Calculated properties

monoclinic scandium arsenate in P21/c, #14 | SevenNet-l3i5 (machine-learned potential) | G_Hill 105.1 GPa | E_Hill 262.4 GPa | Hill-averaged Poisson ratio 0.248 | isotropic aggregate VP 8.142 km/s | transverse sound velocity vt of the polycrystalline aggregate 4.712 km/s | Debye temperature derived from elastic moduli 705.6 K
Tl3PoF in Pm-3m | r2SCAN | G_Hill 13.09 GPa | E_Hill 34.36 GPa | elastic stiffness constant C11 57.26 GPa | elastic stiffness constant C12 17.05 GPa | elastic stiffness constant C44 9.76 GPa | Hill-averaged Poisson ratio 0.312
monoclinic Nb3VSe10 (niobium vanadium selenide) in Pm, #6 | PET-MAD-S 1.6+D3(BJ) (machine-learned potential) | G_Hill 10.23 GPa | E_Hill 26.89 GPa | Hill-averaged Poisson ratio 0.315 | isotropic aggregate VP 2.751 km/s | transverse sound velocity vt of the polycrystalline aggregate 1.431 km/s | Debye temperature derived from elastic moduli 159.8 K
tetragonal ordered AgBr0.5I0.5 in P4/mmm, #123 | PET-OMat-S (machine-learned potential) | G_Hill 10.12 GPa | E_Hill 27.68 GPa | elastic stiffness constant C11 47.15 GPa | elastic stiffness constant C12 27.28 GPa | elastic stiffness constant C13 27.50 GPa | elastic stiffness constant C33 54.46 GPa
orthorhombic lanthanum chromite in Imma, #74 | MACE-MPA-0 (machine-learned potential) | G_Hill 58.67 GPa | E_Hill 157.0 GPa | Hill-averaged Poisson ratio 0.338 | isotropic aggregate VP 6.102 km/s | transverse sound velocity vt of the polycrystalline aggregate 3.017 km/s | Debye temperature derived from elastic moduli 436.7 K
PdAuIn in Imma | PET-OMat-S (machine-learned potential) | G_Hill 35.42 GPa | E_Hill 93.88 GPa | Hill-averaged Poisson ratio 0.325 | isotropic aggregate VP 3.560 km/s | transverse sound velocity vt of the polycrystalline aggregate 1.812 km/s | Debye temperature derived from elastic moduli 217.6 K
C6H5BrN2 in P-1 | rVV10 | G_Hill 3.07 GPa | E_Hill 8.54 GPa | Hill-averaged Poisson ratio 0.390
tetragonal Ag-Co-Cu-Al compound AgCo3CuAl3 in P4mm, #99 | MACE-MPA-0 (machine-learned potential) | G_Hill 31.09 GPa | E_Hill 86.92 GPa | elastic stiffness constant C11 150.7 GPa | elastic stiffness constant C12 149.0 GPa | elastic stiffness constant C13 127.2 GPa | elastic stiffness constant C33 168.9 GPa
tetragonal Y-Ni-Ga compound Y2NiGa in P4/mmm, #123 | MACE-MPA-0 (machine-learned potential) | G_Hill 34.91 GPa | E_Hill 89.69 GPa | elastic stiffness constant C11 112.6 GPa | elastic stiffness constant C12 43.01 GPa | elastic stiffness constant C13 52.24 GPa | elastic stiffness constant C33 104.8 GPa
monoclinic KHgTe (potassium mercury telluride) in C2/m, #12 | MACE-MPA-0 (machine-learned potential) | G_Hill 6.48 GPa | E_Hill 17.18 GPa | Hill-averaged Poisson ratio 0.325 | isotropic aggregate VP 2.131 km/s | transverse sound velocity vt of the polycrystalline aggregate 1.085 km/s | Debye temperature derived from elastic moduli 108.7 K
V2Cr3Ru in R-3m | MACE-MPA-0 (machine-learned potential) | G_Hill 70.13 GPa | E_Hill 187.3 GPa | elastic stiffness constant C11 279.0 GPa | elastic stiffness constant C12 150.5 GPa | elastic stiffness constant C13 141.2 GPa | elastic stiffness constant C33 281.4 GPa
trigonal Ti-Cu compound Ti5Cu7 in P-3m1, #164 | SevenNet-l3i5 (machine-learned potential) | G_Hill 42.62 GPa | E_Hill 116.5 GPa | elastic stiffness constant C11 212.0 GPa | elastic stiffness constant C12 112.5 GPa | elastic stiffness constant C13 113.7 GPa | elastic stiffness constant C33 213.2 GPa
tetragonal KLaCl4 (potassium lanthanum chloride) in P4/mmm, #123 | PET-MAD-S 1.6 (machine-learned potential) | G_Hill 14.15 GPa | E_Hill 36.63 GPa | elastic stiffness constant C11 63.22 GPa | elastic stiffness constant C12 33.23 GPa | elastic stiffness constant C13 12.86 GPa | elastic stiffness constant C33 38.84 GPa
cubic CaLu2O4 (calcium lutetium oxide) in Fd-3m, #227 | MACE-MPA-0+D3(BJ) (machine-learned potential) | G_Hill 48.96 GPa | E_Hill 129.4 GPa | elastic stiffness constant C11 161.7 GPa | elastic stiffness constant C12 100.5 GPa | elastic stiffness constant C44 67.10 GPa | Hill-averaged Poisson ratio 0.322
tetragonal Au-Pd-In compound AuPd2In2 in I4mm, #107 | PET-OMat-S (machine-learned potential) | G_Hill 17.27 GPa | E_Hill 48.58 GPa | elastic stiffness constant C11 97.78 GPa | elastic stiffness constant C12 95.12 GPa | elastic stiffness constant C13 62.67 GPa | elastic stiffness constant C33 148.3 GPa
rhombohedral Co-Pt-Fe compound Co3Pt2Fe3 in R-3m, #166 | EAM (force field) | G_Hill 83.01 GPa | E_Hill 224.1 GPa | elastic stiffness constant C11 395.1 GPa | elastic stiffness constant C12 190.8 GPa | elastic stiffness constant C13 159.5 GPa | elastic stiffness constant C33 424.4 GPa
orthorhombic rubidium uranate in Cmmm, #65 | SevenNet-l3i5 (machine-learned potential) | G_Hill 18.08 GPa | E_Hill 45.68 GPa | Hill-averaged Poisson ratio 0.263 | isotropic aggregate VP 3.499 km/s | transverse sound velocity vt of the polycrystalline aggregate 1.984 km/s | Debye temperature derived from elastic moduli 226.4 K
orthorhombic Rb4ZrTiAs4 (rubidium zirconium titanium arsenide) in I222, #23, lattice parameters set to Rb4ZrTiSb4 values | PET-OMat-S (machine-learned potential) | G_Hill 4.85 GPa | E_Hill 11.03 GPa | Hill-averaged Poisson ratio 0.136 | isotropic aggregate VP 1.960 km/s | transverse sound velocity vt of the polycrystalline aggregate 1.272 km/s | Debye temperature derived from elastic moduli 118.4 K
RaMgPH in P3m1 | PET-MAD-S 1.6 (machine-learned potential) | G_Hill 18.65 GPa | E_Hill 48.80 GPa | elastic stiffness constant C11 79.13 GPa | elastic stiffness constant C12 37.27 GPa | elastic stiffness constant C13 30.27 GPa | elastic stiffness constant C33 46.33 GPa
CaZrN2 in P4/nmm | PBEsol | G_Hill 24.12 GPa | E_Hill 67.84 GPa | Hill-averaged Poisson ratio 0.406
FePdNi2N in P4/mmm | MACE-MPA-0 (machine-learned potential) | G_Hill 75.36 GPa | E_Hill 198.1 GPa | elastic stiffness constant C11 293.8 GPa | elastic stiffness constant C12 134.4 GPa | elastic stiffness constant C13 120.4 GPa | elastic stiffness constant C33 265.3 GPa
cubic Pb2HfTiO6 (lead hafnium titanium oxide) in Fm-3m, #225 | MACE-MPA-0+D3(BJ) (machine-learned potential) | G_Hill 71.56 GPa | E_Hill 189.4 GPa | elastic stiffness constant C11 309.9 GPa | elastic stiffness constant C12 112.8 GPa | elastic stiffness constant C44 57.65 GPa | Hill-averaged Poisson ratio 0.323
orthorhombic Zr-Ag-Au-Cd compound Zr2AgAuCd4 in Amm2, #38 | MACE-MPA-0 (machine-learned potential) | G_Hill 30.96 GPa | E_Hill 82.28 GPa | Hill-averaged Poisson ratio 0.329 | isotropic aggregate VP 3.611 km/s | transverse sound velocity vt of the polycrystalline aggregate 1.823 km/s | Debye temperature derived from elastic moduli 221.0 K
hexagonal Zr-Ti-Sn-Ga compound Zr3Ti3Sn2Ga in P-62m, #189 | PET-OMat-S (machine-learned potential) | G_Hill 57.16 GPa | E_Hill 145.7 GPa | elastic stiffness constant C11 177.4 GPa | elastic stiffness constant C12 73.04 GPa | elastic stiffness constant C13 81.22 GPa | elastic stiffness constant C33 145.3 GPa